DFT results

monoclinic Sn₂Si₃Ge₃ in Cm, #8 by vdW-DF3-opt2 (remark: doubtful: the gap is so narrow that the bands may be crossed or inverted) -> calculated band gap 0.1 eV